When VHg (Pm-3m) is calculated with AM05 (remark: not the ground state; doubtful), the energy relative to the P21/m structure is 201.2 meV/atom.